First-principles data

Within binary-encounter-Bethe (BEB) theory on Hartree-Fock orbitals with an ωB97M-V threshold, gaseous InH2(AsH3) (name: (arsine)dihydridoindium) (remark: not checked against measurements) is found to have a total electron-impact ionization cross section at 50 eV of 10.3 Å², a total electron-impact ionization cross section at 70 eV of 10.3 Å², a total electron-impact ionization cross section at 100 eV of 9.70 Å², a total electron-impact ionization cross section at 200 eV of 7.44 Å², a total electron-impact ionization cross section at 500 eV of 4.34 Å² and a total electron-impact ionization cross section at 1000 eV of 2.64 Å². The initial uptake of MoOF4 with no inhibitor on clean (110) surface of molybdenum in comparison with amorphous Ta2O5 bearing 4.7 OH per square nanometer (precursor at 10 Pa) was studied in transition-state theory on r2SCAN+rVV10 (no better than guessing on published processes) (remark: this method missed its lab check on sticking probabilities; first steps on ideal surfaces, not a film's selectivity; one patch of a glass that a learned potential made; the slab has a lower form; this approach missed its lab check on selectivity; uptake on Mo(110) may be too high), where its log10 of the Mo(110)/Ta2O5 uptake rate ratio at 250 °C equals 0.0, its log10 of the Mo(110)/Ta2O5 uptake rate ratio at 400 °C equals 0.0 and its log10 of the Mo(110)/Ta2O5 uptake rate ratio at 550 °C equals 0.0. A C atom (bonded to H, O and 2 C) of intact adsorbed AlMe2(OiPr) on AlN(0001) with 75% NH2 and 25% NH3 on the top-layer Al sites (coverage 1.00 per nm²) was studied in HSE06 ΔSCF on r2SCAN+rVV10 geometries (remark: its lab check passed, but had no case like this; the slab has an unscreened polarization field; the slab's own field lowers the top's lines by roughly 0.55 eV against the substrate's), where its carbon 1s ionisation energy referred to the adsorbate-free surface's vacuum level after calibration against a single measured line equals 290.39 eV. the polar Pca2₁ phase of ZrO2 with 9.38 cat.% Ba and compensating vacancies on 4.69% of O sites (stress-free, one quasi-random Zr29Ba3O61 cell, uniform polarization reversal with oxygen crossing the cation planes, through Pbcm) was studied in DFT-PBEsol (remark: the same calculation in r2SCAN+rVV10 missed its lab check; the polar phase is strongly distorted; includes an atom's hop to another site; real films switch at far lower fields), where its Ec (intrinsic, max. path slope, forward) equals 21.1 MV/cm and its backward-switching intrinsic Ec, from the steepest gradient of the energy–polarization path equals 13.3 MV/cm.